Calculated properties

compound	symmetry	system	theory	remark	result
Y3Ag3TiS8	R-3m, No. 166	-	r2SCAN	has imaginary modes	ε(0) 34.2
Gd3CuSnS7	P6_3, No. 173	at 600 K	r2SCAN	-	κL,a 0.62 W/m-K; lattice thermal conductivity along the b axis 0.62 W/m-K; c-axis phonon thermal conductivity kph 0.77 W/m-K
Hg3O2Cl2	P2_1/c, No. 14	holes in the valence band	r²SCAN + SOC	The undoped crystal's own electrons and holes change the coefficient by 10 μV/K or more up to 10¹⁹ per cm³ at 600 K and up to 10²⁰ at 900 K, and the second set's often at heavier doping and lower temperature too. Those values, of which some even have their sign reversed, hang on the gap, and on giving electrons and holes the same relaxation time. r2SCAN usually makes a gap too narrow. HSE06 gives these bands a gap of 1.29 eV	(PF/τ)_max (300 K) 15 ×10¹⁰ W/(m K² s); (PF/τ)_max (600 K) 28 ×10¹⁰ W/(m K² s); (PF/τ)_max (900 K) 33 ×10¹⁰ W/(m K² s)
K2NaBP2	C2/m, No. 12	-	r²SCAN+rVV10	-	avg. on-site spring constant k of K 28 N/m; avg. on-site spring constant k of Na 38 N/m; avg. on-site spring constant k of B 292 N/m; avg. on-site spring constant k of P 171 N/m
Ba2InO3Br	P4/nmm, No. 129	at 300 K	r2SCAN	-	frequency at 50% cumulative lattice thermal conductivity 48 cm^-1; frequency at 90% cumulative lattice thermal conductivity 286 cm^-1
austinite (CaZn(AsO4)(OH))	-	-	r2SCAN	signs depend on the cell's orientation	frequency-doubling coefficient d14 -0.35 pm/V
KBrO3	R3m, No. 160	-	r2SCAN	without LO-TO splitting	ω_max(Γ) 800 cm^-1
SiC	P3m1, No. 156	at 300 K	r2SCAN	-	cubic force at classical thermal amplitudes (% of harmonic) 10; percent of heat-carrying phonon scattering due to four-phonon processes 1; Wigner coherence term as a percentage of total κL 0.00
ZnMoO4	P2/c	at 300 K	r2SCAN	-	κL,a 3.6 W/m-K; lattice thermal conductivity along the b axis 1.9 W/m-K; c-axis phonon thermal conductivity kph 5.3 W/m-K
Lu(OH)2Cl	P2_1/m, No. 11	at 300 K	r²SCAN+rVV10	-	median group velocity vg of the heat carriers in the most thermally resistive direction 1.8 km/s; κ-weighted median phonon lifetime for transport along the least conductive direction 25 ps
AuAl5Te8	P-42m	at 600 K	r²SCAN+rVV10	-	median group velocity vg of the heat carriers in the most thermally resistive direction 1.0 km/s; κ-weighted median phonon lifetime for transport along the least conductive direction 16 ps
Ba3(BO3)As	P6_3/mmc, No. 194	-	r2SCAN	without LO-TO splitting	ω_max(Γ) 1197 cm^-1